First-principles data

Within transition-state theory on rev-vdW-DF2//r2SCAN+rVV10, tetrakis(dimethylamido)hafnium adsorbed on a full inhibitor layer of (dimethylamino)trimethylsilane (bound by SiMe3(NMe2) + H* → SiC3H9* + C2H7N; 2.7 per nm²), less one molecule per cell, on amorphous WO₃ with an OH density of 4.1 nm⁻², as a model of native W oxide (1.46 nm² surface unit cell, gas-phase pressure of 10 Pa) (remark: not checked against measurements; one patch of a glass that a learned potential made; with estimated vibrations) is found to have a log10(equilibrium coverage) of the molecularly adsorbed species at 250 °C, as a fraction of sites and with reactions neglected of -9.8.
Bis(ethylcyclopentadienyl)ruthenium adsorbed on a full inhibitor layer of (dimethylamino)trimethylsilane (bound by SiMe3(NMe2) + H* → SiC3H9* + C2H7N; 3.4 per nm²), less one molecule per cell, on a-InGaZnO₄ (6.9 OH/nm²) (1.16 nm² surface unit cell, gas-phase pressure of 10 Pa) was studied in transition-state theory on r2SCAN+rVV10 (remark: not checked against measurements; one patch of a glass that a learned potential made; the slab has a lower form; with estimated vibrations), where its log10(equilibrium coverage) of the molecularly adsorbed species at 250 °C, as a fraction of sites and with reactions neglected equals -8.1.